First-principles data

r²SCAN+rVV10 predicts that N2H4 adsorbed on GaN(0001), with OH on three in four of the top Ga atoms and H2O on the rest (coverage 0.95 per nm², intact) (remark: the slab has an unscreened polarization field; the surface is metastable, as it has a lower form; at best metastable, as a reacted form is lower in r2SCAN+rVV10) has a deformation energy of the surface of 0.43 eV, an adsorbate deformation energy of 0.05 eV, an interaction energy between the deformed adsorbate and the deformed surface of -1.33 eV, an adsorption energy contribution from nonlocal vdW correlation of -0.18 eV, a ZPE change on adsorption of 0.09 eV and a highest harmonic ν̃ of the adsorbate of 3545 1/cm.
r²SCAN+rVV10 gives GaAs(110) with one OH on each top Ga and one H on each top As, with adsorbed WF6 (0.74 intact molecules per nm²) (remark: the surface is metastable, as it has a lower form; at best metastable, as a reacted form is lower in r2SCAN+rVV10) a deformation energy of the surface of 0.70 eV, an adsorbate deformation energy of 1.80 eV, an interaction energy between the deformed adsorbate and the deformed surface of -3.69 eV and an adsorption energy contribution from nonlocal vdW correlation of -0.39 eV.
r²SCAN+rVV10 predicts that CO2 adsorbed on Ge(100)-(2×1), with one H on each dimer atom (coverage 0.78 per nm², intact) has a deformation energy of the surface of 0.00 eV, an adsorbate deformation energy of 0.00 eV, an interaction energy between the deformed adsorbate and the deformed surface of -0.20 eV, an adsorption energy contribution from nonlocal vdW correlation of -0.13 eV, a ZPE change on adsorption of 0.01 eV and a highest harmonic ν̃ of the adsorbate of 2405 1/cm.
r²SCAN+rVV10 gives phenol adsorbed on bare monoclinic ZrO2(-111) (coverage 0.75 per nm², intact) (remark: at best metastable, as a reacted form is lower in r2SCAN+rVV10) a deformation energy of the surface of 0.36 eV, an adsorbate deformation energy of 0.09 eV, an interaction energy between the deformed adsorbate and the deformed surface of -2.09 eV and an adsorption energy contribution from nonlocal vdW correlation of -0.53 eV.
r²SCAN+rVV10 gives clean monoclinic HfO2(-111) substrate after Co(CO)3(NO) adsorption (0.76 intact molecules per nm²) a deformation energy of the surface of 1.80 eV, an adsorbate deformation energy of 1.85 eV, an interaction energy between the deformed adsorbate and the deformed surface of -5.12 eV and an adsorption energy contribution from nonlocal vdW correlation of -0.54 eV.
r²SCAN+rVV10 predicts that SiH(NMe2)3 adsorbed on bare InP(110) (0.68 intact molecules per nm²) has a deformation energy of the surface of 0.41 eV, an adsorbate deformation energy of 0.73 eV, an interaction energy between the deformed adsorbate and the deformed surface of -2.27 eV and an adsorption energy contribution from nonlocal vdW correlation of -0.63 eV.